Simulation summary

Calculations on a (110)-oriented WAs2 surface (Cmc2_1) (slab thickness = 12.6 Å) with PET-OMat-S (machine-learned potential) yield a specific surface energy of 1.55 J/m2.
Calculations on a (0001)-oriented ZnIr2Sn2 surface (P-3m1) (slab thickness = 11.0 Å) with r2SCAN+rVV10 yield a specific surface energy of 0.98 J/m2.
Calculations on the (010) surface of HgZn2SSe2 (Imm2) (8.1 Å film) with PET-OMat-S (machine-learned potential) yield a specific surface energy of 0.24 J/m2.
With PBEsol, we obtain for a (001)-oriented Sc4O5 surface (I4/m) (slab thickness = 6.5 Å) a specific surface energy of 1.01 J/m2.